Simulation summary

tetragonal In2YAlN4 (I-4, No. 82) by PBEsol -> mean electron mass 0.26 electron masses
MgZnO2 (Cm), -2.4% uniaxial strain along [010] by PBEsol -> mean electron mass 0.26 electron masses
rhombohedral ordered LiTa0.5Nb0.5O3 (R-3, No. 148) by PBEsol -> mean electron mass 0.60 electron masses
orthorhombic ordered CsTlBr1.5Cl1.5 (Fmm2, No. 42) by PBEsol -> mean electron mass 0.22 electron masses
orthorhombic KLaZr2O6 (Pmm2, No. 25) by PBEsol (remark: doubtful) -> mean electron mass 0.70 electron masses
rhombohedral AgNa7O4 (R-3m, No. 166) by WC -> mean electron mass 0.44 electron masses
tetragonal lithium thiophosphate (Li3PS4) (I-42m, No. 121), uniaxial [110] strain of +1% by PBEsol (remark: doubtful) -> mean electron mass 1.19 electron masses
trigonal MgGeNP (P3m1, No. 156) by PBE -> mean electron mass 0.33 electron masses
monoclinic ordered Ga0.25Al0.75N (Cc, No. 9) by TPSS (remark: doubtful) -> mean electron mass 0.37 electron masses
cubic aluminum antimonide (AlSb) (F-43m, No. 216) by PBEsol -> mean electron mass 0.31 electron masses [measured: electron mass = 0.3 m_e (optical)]
tetragonal InGa2P3 (I-4m2, No. 119), uniaxial [100] strain of -1.2% by rVV10 -> mean electron mass 0.08 electron masses
monoclinic Mg2InVO6 (Cc, No. 9) by PBE (remark: doubtful) -> mean electron mass 5.04 electron masses
rhombohedral ordered In0.6Ga0.4P0.8As0.2 (R3m, No. 160) by r2SCAN -> mean electron mass 0.07 electron masses
CsYCdN2 (P-4m2) by LDA (remark: doubtful: the gap is so narrow that the bands may be inverted) -> mean electron mass 0.25 electron masses
orthorhombic ordered Cd0.25Zn0.75O (Amm2, No. 38), using the MgZn3O4 cell parameters by r2SCAN -> mean electron mass 0.17 electron masses
β-K2SO4-type barium orthosilicate by PBEsol -> mean electron mass 0.56 electron masses
rhombohedral YScInAlO6 (R3, No. 146), uniaxial [1-100] strain of +1.5% by PBE -> mean electron mass 0.45 electron masses
tetragonal tantala (Ta2O5) (I4/mmm, No. 139) by PBE -> mean electron mass 0.41 electron masses
tetragonal TlKMnF4 (I4mm, No. 107) by PBEsol -> mean electron mass 0.65 electron masses
rhombohedral aluminum telluride (Al2Te3) (R3, No. 146), shear strain of +4.5% between the [1-100] and [0001] directions by LDA -> mean electron mass 0.30 electron masses
cubic TiCoBi (F-43m, No. 216) by mBJ -> mean electron mass 1.89 electron masses
tetragonal barium oxide (BaO) (P4/nmm, No. 129) by rev-vdW-DF2 -> mean electron mass 0.41 electron masses [measured: BaO (phase not stated): electron mass = 0.59 m_e (600 K, Hall mobility)]
rhombohedral ordered In0.5GaAl0.5O3 (R3, No. 146), (0001)-plane biaxial strain: +1% by mBJ -> mean electron mass 0.32 electron masses
tetragonal ordered Ca2AlTa0.5Nb0.5O6 (I4/mmm, No. 139) by r²SCAN+rVV10 (remark: doubtful) -> mean electron mass 0.43 electron masses